Calculated properties

formula & system & theory & remark & result \\
\hline
a-InGaZnO$_4$ (low density, 5.53 g/cc) & Zn atom (bonded to 4 O at 1.93 to 2.00 Å), defect-free, melt-quenched sample 7 & LAK on r²SCAN geometries & such values missed their lab check; a learned potential made the glass; the sign means little, as η is near 1 & nuclear quadrupole coupling constant C_Q of ⁶⁷Zn -17.7 MHz \\
indium zinc oxide (amorphous, 1 In per 3 Zn) & Zn atom (bonded to 4 O; 2.66 Å from the defect) at interstitial H (charge +1; as a hydroxyl; nearest metals Zn at 2.3 Å, Zn at 2.3 Å, Zn at 2.5 Å, Zn at 2.5 Å and In at 2.6 Å) & LAK on r²SCAN geometries & such values missed their lab check; a learned potential made the glass & nuclear quadrupole coupling constant C_Q of ⁶⁷Zn -5.9 MHz \\
amorphous oxide with a metal composition of In:Ga:Zn = 2:1:1 & Zn atom (bonded to 4 O at 1.89 to 2.08 Å), defect-free, melt-quenched sample 7 & LAK on r²SCAN geometries & such values missed their lab check; a learned potential made the glass & nuclear quadrupole coupling constant C_Q of ⁶⁷Zn -26.3 MHz \\
indium zinc oxide (amorphous, 1 In per 5 Zn) & Zn atom (bonded to 5 O; to 4 O without the defect; 3.62 Å from the defect) at an O vacancy holding one H (charge +1; as H on metal; the missing O was bonded to 4 Zn; nearest metals Zn at 2.0 Å, Zn at 2.1 Å, Zn at 2.2 Å, Zn at 2.6 Å and Zn at 3.6 Å) & r²SCAN & such values missed their lab check; a learned potential made the glass; includes a lasting rearrangement of the glass & nuclear quadrupole coupling constant C_Q of ⁶⁷Zn -14.5 MHz; η (EFG) 0.52 \\
indium zinc oxide (amorphous, 1 In per 1 Zn) & Zn atom (bonded to 4 O; 3.26 Å from the defect) at an O vacancy (charge 0; the missing O was bonded to 3 In and 1 Zn; nearest metals Zn at 1.9 Å, In at 2.1 Å, In at 2.2 Å, In at 2.7 Å and Zn at 3.3 Å) & LAK on r²SCAN geometries & such values missed their lab check; a learned potential made the glass; the structure isn't a minimum in HSE06; it may ionize in a larger cell & nuclear quadrupole coupling constant C_Q of ⁶⁷Zn -16.9 MHz \\
amorphous In-Ga-Zn oxide (In:Ga:Zn = 1:1:2) & Zn atom (bonded to 4 O at 1.90 to 2.11 Å), defect-free, quenched sample 2 & LAK on r²SCAN geometries & such values missed their lab check; a learned potential made the glass & nuclear quadrupole coupling constant C_Q of ⁶⁷Zn 39.7 MHz \\
amorphous oxide with a metal composition of In:Ga:Zn = 3:1:2 & Zn atom (bonded to 4 O at 1.94 to 1.99 Å), defect-free, melt-quenched sample 1 & HSE06 on r²SCAN geometries & such values missed their lab check; a learned potential made the glass & nuclear quadrupole coupling constant C_Q of ⁶⁷Zn 10.4 MHz \\
amorphous oxide with a metal composition of In:Ga:Zn = 2:1:3 & Zn atom (bonded to 4 O and 1 H; to 4 O without the defect; 1.99 Å from the defect) at interstitial H (charge -1; as H on metal; nearest metals Ga at 1.7 Å, Zn at 2.0 Å, Zn at 2.4 Å, Zn at 2.8 Å and Zn at 3.2 Å) & LAK on r²SCAN geometries & such values missed their lab check; a learned potential made the glass; usually not the lowest form at this charge & nuclear quadrupole coupling constant C_Q of ⁶⁷Zn 19.1 MHz \\